The band of the antisymmetric Si-Cl stretch of Cl bonded to Si (3 modes per cell) at the reacting site after the step O-H* + Si2Cl6 → O-Si(SiCl3)Cl2* + HCl (SiCl3 = trichlorosilyl) on amorphous InGaZnO₄ surface with 6.9 OH groups per nm² (cell area 1.2 nm²) was studied in rev-vdW-DF2 (remark: such values missed their lab check in r2SCAN+rVV10; one small patch, and a learned potential made the glass; the product may have lower forms), where its ω_harm (intensity-weighted mean) equals 547 cm-1. Cl at a vacancy trap on the Al sublattice of Ti₂AlC [P6₃/mmc] was studied in r2SCAN+rVV10 on rescaled r2SCAN geometries (remark: not checked against measurements), where its log₁₀ cv for 50% Cl trapping at 100 °C (cv in vacancies per host atom) equals -51.8, its log₁₀ cv for 50% Cl trapping at 400 °C (cv in vacancies per host atom) equals -29.4 and its log₁₀ cv for 50% Cl trapping at 800 °C (cv in vacancies per host atom) equals -19.0. Iron impurity atoms dissolved in pentatitanium trisilicide [P6₃/mcm] (chemical potentials bounded by the elemental phases or spontaneous vacancy formation, competing compounds not considered) was studied in optB86b-vdW on r2SCAN geometries (remark: the same calculation in r2SCAN missed its lab check; this route is in doubt), where its activation energy for Ti-vacancy-mediated diffusion at equilibrium under Ti-rich conditions, referenced to the most stable site equals 5.97 eV and its equilibrium Ea for Ti-vacancy-assisted diffusion from the ground-state site, Si-rich equals 4.17 eV. Within r2SCAN meta-GGA, a Zn atom (bonded to 5 O; 3.45 Å from the defect) at interstitial H (charge -1; as H on metal; nearest metals Zn at 1.7 Å, In at 2.0 Å, Zn at 2.8 Å, In at 3.3 Å and Zn at 3.4 Å) in amorphous In-Ga-Zn-O (In:Ga:Zn = 1:1:4) (remark: such values missed their lab check; a learned potential made the glass; usually not the lowest form at this charge) is found to have a zinc-67 quadrupolar coupling C_Q of -18.2 MHz and an EFG asymmetry parameter η of 0.31. Within PBEsol on HSE06 geometries, a Si dangling bond (backed by two N and one O) with As in place of the Si (charge 0; 0.4 Å into the amorphous Si3N4 from the interface; nearest its centre are As at 0.0 Å, O at 1.8 Å and N at 1.8 Å) in a stack of SiO₂ on the Si₃N₄ substrate (remark: atoms' shifts narrowly missed their lab check; one small model of the interface) is found to have a change in initial-state O 1s binding energy caused by the defect at one atom 1.8 Å from its centre of 0.00 eV, a change in initial-state N 1s binding energy caused by the defect at one atom 1.8 Å from its centre of 0.35 eV, a change in initial-state N 1s binding energy caused by the defect at one atom 2.0 Å from its centre of 0.06 eV, a change in initial-state Si 2p binding energy caused by the defect at one atom 2.6 Å from its centre of -0.14 eV, a change in initial-state Si 2p binding energy caused by the defect at one atom 2.9 Å from its centre of -0.09 eV and a change in initial-state Si 2p binding energy caused by the defect at one atom 3.0 Å from its centre of -0.08 eV. An O atom (bonded to 3 In and 1 Ga; 2.68 Å from the defect) at an O vacancy holding one H (charge -1; as H on metal; the missing O was bonded to 2 In and 1 Ga; nearest metals Ga at 1.6 Å, In at 1.9 Å, In at 2.4 Å, In at 3.1 Å and Ga at 3.1 Å) in non-crystalline In-Ga oxide of metal composition In:Ga = 2:1 was studied in HSE06 on r2SCAN geometries (remark: such values missed their lab check; a learned potential made the glass; metals trap two of the electrons, and in HSE06 such forms are almost never as stable as charge +1), where its C_Q (e²qQ/h) of ¹⁷O equals 2.13 MHz. Within ωB97M-V/SMD//B3LYP-D4, the first intermediate in the aqueous cleavage of the Ge-O bond of Ge(GeH3)(OH)2-OGeH3 (a cluster model of germanium's native oxide) by HF (3 further explicit waters, etchant at 1 mol/L, associative path; at this point: adduct) is found to have a Wiberg bond index of the Ge–O bond to the leaving group of 0.71, an IAO-derived charge of the germanium center of 1.35 e, an IAO atomic charge on the departing O atom of -0.89 e and a WBI of the newly formed Ge–F bond of 0.51. Within LDA + Kubo-Greenwood on PBEsol geometries, randomly placed Ti atoms on W sites in W [Im-3m] (3.0 per 100 lattice sites, atoms at rest, averaged over directions) (remark: the extrapolation to zero broadening is over 20% unsure; spin-orbit coupling, which is left out, would probably raise it) is found to have a residual resistivity ρ0 of 2.8 μΩ-cm and a residual electrical resistivity normalized by defect concentration of 0.93 μΩ cm per % of sites.